DFT results

[r2SCAN] F15 Mg2 Zr3 [P2/m] (remark: the magnetic order is undecided): magnetic moment per atom = 0.0 μB per atom
[r2SCAN] Fe2 Na7 O6 [P2_1/m]: magnetic moment per atom = 0.1 μB per atom
[r2SCAN] Mg3 N4 Sr1 Ti1 [Cm]: magnetic moment per atom = 0.0 μB per atom
[r²SCAN+rVV10] Cs3Ra2SbBr4 [R-3m]: magnetic moment per atom = 0.0 μB per atom